DFT results

HSE predicts that the (V_Ge + V_Si) complex in zinc-blende SiGe (chemically ordered alloy, most stable configuration at every charge state) (remark: the spin is unsure; it may have changed its form; a charge isn't stable at this strain; not checked against measurements) has an ε(-2/-3) − E_VBM at -2% (001) biaxial strain, lowest-energy orientation of 0.592 eV. HSE gives the (Sb_Si + H_i) complex in diamond cubic Si (space group Fd-3m) (minimum-energy configuration at every charge state) (remark: the pair may not be bound; a charge isn't stable at this strain) an ε(+2/0) − E_VBM at -2% (001) biaxial strain, lowest-energy orientation of -0.110 eV, an ε(+2/0) − E_VBM at +2% (001) biaxial strain, lowest-energy orientation of -0.063 eV and a defect level E(+2/0) − E_v in the most stable orientation, uniaxially stressed along [110] to -1% strain of -0.040 eV.